DFT results

a mean-field microkinetic model on r2SCAN+rVV10//rev-vdW-DF2 (worse than guessing on published processes) predicts that thermal ALD of Ru on Ru(10-11) from RuO4, then H2 (doses: 10 Pa for 2 s then 100 Pa for 10 s, with 5 s purges) (remark: this model missed its lab check; self-limited growth) has a net areal density of Ru atoms added per cycle at 300 °C of 6.1 atoms/nm² and a net areal density of Ru atoms added per cycle at 400 °C of 6.1 atoms/nm².